HISS predicts that a (11-20) surface slab of NiLaSi2 (approximately 8 Å thick, indexed in the unit cell of the ordered structure) has a work function of 3.7 eV. rMS-RPBEl predicts that the (0001) Mo5Ti2 surface in R-3m (6.4-Å-thick slab) has a work function of 3.5 eV.